HSE06 on r2SCAN geometries predicts that an O atom (neighbours Ga at 1.83 Å (which has 4 O), Zn at 1.87 Å (4 O), Zn at 2.05 Å (5 O), Zn at 2.24 Å (5 O); 3.67 Å from the defect) at an O vacancy holding one H (charge -1; as H on metal; the missing O was bonded to 2 In and 1 Zn; nearest metals In at 2.0 Å, In at 2.1 Å, Zn at 2.4 Å, Ga at 2.8 Å and Ga at 2.9 Å) in non-crystalline InGaZnO4 (remark: such values missed their lab check; a learned potential made the glass; metals trap two of the electrons, and in HSE06 such forms are almost never as stable as charge +1; the sign means little, as η is near 1) has a C_Q (e²qQ/h) of ¹⁷O of 1.88 MHz and an asymmetry ηQ of the quadrupole coupling tensor of 0.96. r2SCAN with semicore states gives an O atom (bonded to 2 Ga and 1 Zn at 1.82 to 2.04 Å) (the higher in coupling of 2 such) in amorphous oxide with a metal composition of In:Ga:Zn = 1:3:6 (quenched sample no. 1, free of defects) (remark: such values missed their lab check; a learned potential made the glass) a C_Q (e²qQ/h) of ¹⁷O of 5.53 MHz. LAK on r2SCAN geometries gives an O atom (bonded to 2 Ga and 1 Zn; 3.22 Å from the defect) at an O vacancy holding two H (charge +2; as one H on metal and a hydroxyl; the missing O was bonded to 1 Ga and 3 Zn; nearest metals Zn at 1.8 Å, Zn at 1.9 Å, Zn at 2.1 Å, Ga at 2.4 Å and In at 3.4 Å) in amorphous oxide with a metal composition of In:Ga:Zn = 1:2:1 (remark: such values missed their lab check; a learned potential made the glass) a C_Q (e²qQ/h) of ¹⁷O of 4.65 MHz. r²SCAN predicts that an O atom (bonded to 1 Ga and 3 Zn; 2.67 Å from the defect) at interstitial H (charge -1; as H on metal; nearest metals Zn at 1.7 Å, Zn at 1.9 Å, Zn at 2.3 Å, Zn at 2.8 Å and Zn at 3.0 Å) in Ga-Zn-O in the amorphous phase (Ga:Zn at. ratio 1:1) (remark: such values missed their lab check; a learned potential made the glass; usually not the lowest form at this charge; includes a lasting rearrangement of the glass) has a C_Q (e²qQ/h) of ¹⁷O of 2.15 MHz and an asymmetry ηQ of the quadrupole coupling tensor of 0.71. LAK on r2SCAN geometries predicts that an O atom (bonded to 2 Ga and 1 Zn; 3.37 Å from the defect) at interstitial H (charge -1; as H on metal; nearest metals Zn at 1.7 Å, Zn at 1.7 Å, Ga at 2.8 Å, Ga at 3.0 Å and Ga at 3.4 Å) in amorphous oxide with a metal composition of In:Ga:Zn = 1:3:2 (remark: such values missed their lab check; a learned potential made the glass; usually not the lowest form at this charge) has a C_Q (e²qQ/h) of ¹⁷O of 5.85 MHz. HSE06 on r2SCAN geometries predicts that an O atom (bonded to 4 In at 2.11 to 2.24 Å) in amorphous oxide with a metal composition of In:Ga:Zn = 5:1:3 (quenched sample no. 1, free of defects) (remark: such values missed their lab check; a learned potential made the glass; the sign means little, as η is near 1) has a C_Q (e²qQ/h) of ¹⁷O of -1.87 MHz. LAK on r2SCAN geometries gives an O atom (bonded to 3 In and 1 Ga; 3.11 Å from the defect) at interstitial H (charge -1; as H on metal; nearest metals Ga at 1.5 Å, In at 3.0 Å, In at 3.0 Å, Ga at 3.1 Å and Ga at 3.2 Å) in In-Ga-O in the amorphous phase (In:Ga at. ratio 1:2) (remark: such values missed their lab check; a learned potential made the glass; usually not the lowest form at this charge) a C_Q (e²qQ/h) of ¹⁷O of 1.50 MHz. r²SCAN gives an O atom (bonded to 2 Ga and 1 Zn; 3.30 Å from the defect) at an O vacancy holding one H (charge +1; as H on metal; the missing O was bonded to 1 In, 1 Ga and 2 Zn; nearest metals Ga at 1.9 Å, Zn at 2.0 Å, In at 2.5 Å, Zn at 2.6 Å and Zn at 3.3 Å) in amorphous oxide with a metal composition of In:Ga:Zn = 1:1:4 (remark: such values missed their lab check; a learned potential made the glass) a C_Q (e²qQ/h) of ¹⁷O of 4.35 MHz and an asymmetry ηQ of the quadrupole coupling tensor of 0.44. LAK on r2SCAN geometries predicts that an O atom (bonded to 3 In; 3.27 Å from the defect) at an O vacancy holding one H (charge -1; as H on metal; the missing O was bonded to 3 In and 1 Zn; nearest metals In at 1.7 Å, In at 2.1 Å, In at 2.5 Å, In at 2.7 Å and Zn at 3.7 Å) in amorphous In-Ga-Zn oxide (In:Ga:Zn = 3:1:2) (remark: such values missed their lab check; a learned potential made the glass; it may ionize in a larger cell; metals trap two of the electrons, and in HSE06 such forms are almost never as stable as charge +1) has a C_Q (e²qQ/h) of ¹⁷O of 3.92 MHz. HSE06 on r2SCAN geometries predicts that an O atom (bonded to 4 Ga; 2.94 Å from the defect) at interstitial H (charge +1; as a hydroxyl; nearest metals Ga at 2.5 Å, Ga at 2.7 Å, Ga at 2.8 Å, Ga at 2.8 Å and Ga at 2.8 Å) in non-crystalline Ga2O3 (remark: such values missed their lab check; a learned potential made the glass) has a C_Q (e²qQ/h) of ¹⁷O of -0.98 MHz. r²SCAN gives an O atom (bonded to 3 In and 1 Zn; 3.16 Å from the defect) at an O vacancy (charge +2; the missing O was bonded to 2 In and 1 Zn; nearest metals In at 2.6 Å, In at 2.6 Å, Zn at 2.9 Å, Ga at 3.1 Å and In at 3.5 Å) in amorphous oxide with a metal composition of In:Ga:Zn = 3:1:1 (remark: such values missed their lab check; a learned potential made the glass; includes a lasting rearrangement of the glass) a C_Q (e²qQ/h) of ¹⁷O of 1.40 MHz and an asymmetry ηQ of the quadrupole coupling tensor of 0.43. r²SCAN predicts that an O atom (bonded to 3 In; 2.63 Å from the defect) at interstitial H (charge -1; as H on metal; nearest metals In at 1.9 Å, In at 1.9 Å, In at 2.4 Å, Zn at 2.7 Å and In at 3.0 Å) in amorphous oxide with a metal composition of In:Ga:Zn = 10:1:1 (remark: such values missed their lab check; a learned potential made the glass; usually not the lowest form at this charge) has a C_Q (e²qQ/h) of ¹⁷O of 4.51 MHz and an asymmetry ηQ of the quadrupole coupling tensor of 0.49. HSE06 on r2SCAN geometries gives an O atom (bonded to 3 Ga; 2.99 Å from the defect) at an O vacancy holding one H (charge +1; as H on metal; the missing O was bonded to 3 Ga; nearest metals Ga at 1.8 Å, Ga at 2.0 Å, Ga at 2.0 Å, Zn at 3.2 Å and Ga at 3.4 Å) in Ga-Zn-O in the amorphous phase (Ga:Zn at. ratio 5:1) (remark: such values missed their lab check; a learned potential made the glass; includes a lasting rearrangement of the glass) a C_Q (e²qQ/h) of ¹⁷O of 2.83 MHz. HSE06 on r2SCAN geometries predicts that an O atom (bonded to 4 Zn; 2.98 Å from the defect) at interstitial H (charge -1; as H on metal; nearest metals Zn at 1.7 Å, Zn at 1.9 Å, Zn at 2.3 Å, Zn at 2.6 Å and Zn at 3.1 Å) in In-Zn-O in the amorphous phase (In:Zn at. ratio 1:5) (remark: such values missed their lab check; a learned potential made the glass; usually not the lowest form at this charge) has a C_Q (e²qQ/h) of ¹⁷O of 2.72 MHz. LAK on r2SCAN geometries gives an O atom (bonded to 3 In and 1 Zn; 3.07 Å from the defect) at an O vacancy (charge +2; the missing O was bonded to 1 In and 3 Zn; nearest metals Zn at 1.8 Å, Zn at 2.7 Å, In at 3.1 Å, Zn at 3.5 Å and Ga at 3.6 Å) in amorphous oxide with a metal composition of In:Ga:Zn = 2:1:2 (remark: such values missed their lab check; a learned potential made the glass; includes a lasting rearrangement of the glass) a C_Q (e²qQ/h) of ¹⁷O of 0.64 MHz. HSE06 on r2SCAN geometries predicts that an O atom (bonded to 3 In and 1 Ga; 2.87 Å from the defect) at an O vacancy (charge 0; the missing O was bonded to 2 In and 2 Ga; nearest metals In at 2.0 Å, In at 2.0 Å, Ga at 2.1 Å, Ga at 2.5 Å and Ga at 3.1 Å) in In-Ga-O in the amorphous phase (In:Ga at. ratio 1:5) (remark: such values missed their lab check; a learned potential made the glass) has a C_Q (e²qQ/h) of ¹⁷O of 2.62 MHz.